{"formula": "reaction Co(tmeda)Cl2* → Co(CH3N(CH3)CH2CHN(CH3)CH3)Cl2* + H* on Si-terminated CoSi2(111) precovered with 8.1 H per nm²", "case": "1.49 nm² cell, tmeda: tetramethylethylenediamine", "xc": "rev-vdW-DF2", "remark": "this method missed its lab check on clean surfaces' barriers; the layer has a lower arrangement that the search missed; the barrier may be too low, as DFT didn't follow the whole path", "energy of the transition state relative to the gas-phase reactant [eV]": -0.60}
{"formula": "2H-MoSe2", "case": "substitutional scandium impurity at the molybdenum site", "xc": "r²SCAN+rVV10", "Bader charge of the Sc atom (defect charge -2) [e]": 1.59, "Bader charge of the Sc atom (defect charge -3) [e]": 1.58}
{"formula": "BN", "case": "recoil event initiated on the nitrogen sublattice, hexagonal BN structure, atom with 3 B neighbours, 192 atoms at 0 K, lattice from r2SCAN+rVV10, recoil direction [-0.1 -0.52 0.62 1] (77° from a bond), passing 1.2 Å from the B atom 3.0 Å along the path", "xc": "r²SCAN molecular dynamics", "remark": "not checked against measurements", "energy stored in the relaxed damage (after a recoil of 24.8 eV) [eV]": 9.35}
{"formula": "aqueous-phase ligand exchange [Ru(C2O4)(H2O)4] + C2O4²⁻ → [Ru(C2O4)2(H2O)2]²⁻ + 2 H2O", "case": "ligand, in any protonation state: oxalate", "xc": "DLPNO-CCSD(T)/CBS//B3LYP-D4 plus ωB97M-V/SMD solvation with no outer waters", "remark": "the same calculation in ωB97M-V/SMD missed its lab check; the method's mean absolute error on like measurements is 9.5 log units", "log10 of the binding constant at 25 °C": 12.2}